DFT results

Boltzmann equation in r2SCAN+rVV10 predicts that CaGd2Te4 [P2/m] has a share of the lattice thermal conductivity that is tunnelling between modes at 300 K by the Boltzmann equation in r2SCAN of 2.47 % and a mean width of the phonons, as a share of their frequency, at 300 K by the Boltzmann equation in r2SCAN of 1.15 %.